| formula | symmetry | case | theory | remark | ionization energy [eV] | experiment |
|---|---|---|---|---|---|---|
| RhNbO4(001) | P2/c, no. 13 | 7.7 Å thick | HISS | - | 7.50 | - |
| Te(010) | P2_12_12_1, no. 19 | 12.7 Å thick | GGA-PBEsol | - | 4.58 | Te (P3121): ionisation energy 4.9 eV (photoemission threshold) |
| CaPtH4 | Immm | (100) surface, 11.6 Å film | HSE | - | 5.79 | - |
| SbSeCl | P6_3mc, no. 186 | freestanding sheet, thickness 1 layer | SCAN | doubtful | 6.82 | - |